Simulation summary

Ti2NbTa2C5 (R3m), +0.5% biaxial strain in the (10-10) plane
functional: PBE
strain normal to the (10-10) plane: -0.270 %

Mn3PtN (R-3m, no. 166), ε_biax = +1% in the (10-10) plane
functional: PBEsol
strain normal to the (10-10) plane: -1.001 %

BaZrPI (R3m, no. 160), ε_biax = -2.4% in the (10-10) plane
functional: PBEsol
strain normal to the (10-10) plane: 2.506 %

Co3NiSi8 (R-3m, no. 166), ε_biax = +1% in the (10-10) plane
functional: PBE
strain normal to the (10-10) plane: -0.893 %

smithsonite (ZnCO3) (R-3c, no. 167), ε_biax = -2% in the (10-10) plane
functional: PBE
remark: doubtful
strain normal to the (10-10) plane: 1.554 %

CdMgSTe (R3m, no. 160), ε_biax = +3% in the (10-10) plane
functional: PBE
strain normal to the (10-10) plane: -2.679 %

Mo2Ru3 (R-3m, no. 166), ε_biax = +2% in the (10-10) plane
functional: PBE
strain normal to the (10-10) plane: -1.836 %